Calculated properties

## substitutional F at the O site in low-density amorphous InGaZnO4 (ρ = 5.53 g/cm³), mean over sites
HSE06 (relaxed in HSE06) results
remark: a learned potential made the glass; not checked against measurements
energy of reaction of ½F2 with the oxygen vacancy of charge 0 to give a filled site of charge +1 (Fermi level at the bottom of the conduction band, negative if energetically favourable): -4.23 eV
energy of reaction of ½F2 with the oxygen vacancy of charge +2 to give a filled site of charge +1 (Fermi level at the bottom of the conduction band, negative if energetically favourable): -4.60 eV